Ga2Co3Rh2Fe3 in P4mm was studied in MACE-MPA-0 (machine-learned potential), where its atomic volume equals 13 Å^3/atom.